1. VReS4, sheet: PBE calculated smallest direct gap 1.333 eV
2. GaVO4 (Cmmm), at 5 GPa: PBEsol lattice constant a 6.245 Å, lattice constant b 6.494 Å, lattice constant c 2.841 Å, density 5.323 g/cm³, mean distance to the nearest neighbour 1.862 Å, shortest distance from O to its first shell of neighbours 1.838 Å